First-principles data

We ran r2SCAN, harmonic on MgGa2GeN4 (Pmn21) and found that its lowest optical phonon at Γ (negative if imaginary) by r2SCAN is 140 cm⁻¹, its highest phonon at Γ without the LO shift by r2SCAN is 760 cm⁻¹, its lowest phonon among the waves that double the cell (negative if imaginary) by r2SCAN is 107 cm⁻¹, its most imaginary phonon (negative, or 0 if there is none) by r2SCAN is 0 cm⁻¹, its top of the phonon spectrum by r2SCAN is 799 cm⁻¹ and its mean phonon frequency by r2SCAN is 433 cm⁻¹.
We ran r2SCAN, harmonic on trigonal GaSiO$_3$ (P$\bar{3}$1m) and found that its lowest optical phonon at Γ (negative if imaginary) by r2SCAN is 190 cm⁻¹, its highest phonon at Γ without the LO shift by r2SCAN is 828 cm⁻¹, its lowest phonon among the waves that double the cell (negative if imaginary) by r2SCAN is 56 cm⁻¹, its most imaginary phonon (negative, or 0 if there is none) by r2SCAN is 0 cm⁻¹, its top of the phonon spectrum by r2SCAN is 943 cm⁻¹ and its mean phonon frequency by r2SCAN is 489 cm⁻¹.
We ran r2SCAN, harmonic on cubic BaCd (Pm$\bar{3}$m) and found that its lowest optical phonon at Γ (negative if imaginary) by r2SCAN is 85 cm⁻¹, its highest phonon at Γ without the LO shift by r2SCAN is 85 cm⁻¹, its lowest phonon among the waves that double the cell (negative if imaginary) by r2SCAN is 27 cm⁻¹, its most imaginary phonon (negative, or 0 if there is none) by r2SCAN is 0 cm⁻¹, its top of the phonon spectrum by r2SCAN is 85 cm⁻¹ and its mean phonon frequency by r2SCAN is 61 cm⁻¹.
We ran r2SCAN+rVV10, harmonic on tetragonal ordered In$_{0.5}$Al$_{0.5}$Bi (I$\bar{4}$2d) and found that its lowest optical phonon at Γ (negative if imaginary) by r2SCAN is 29 cm⁻¹, its highest phonon at Γ without the LO shift by r2SCAN is 289 cm⁻¹, its lowest phonon among the waves that double the cell (negative if imaginary) by r2SCAN is 26 cm⁻¹, its most imaginary phonon (negative, or 0 if there is none) by r2SCAN is 0 cm⁻¹, its top of the phonon spectrum by r2SCAN is 289 cm⁻¹ and its mean phonon frequency by r2SCAN is 132 cm⁻¹.